Computed values

## cyclo[CCHCH(O)CHCH] adsorbed on Mo(321)
RPBE//rev-vdW-DF2 results
remark: the same calculation in rev-vdW-DF2 missed its lab check
ΔE_form with H2O, CH4 and H2 gases as the energy reference: 6.19 eV

## V_O in amorphous Ga-Zn-O (Ga:Zn = 1:1 at. ratio), mean over samples
HSE06 + transition-state theory with r2SCAN prefactors results
remark: a learned potential made the glass; not checked against measurements
Ea from an Arrhenius fit of the defect diffusivity over 100–400 °C, charge state +2: 1.76 eV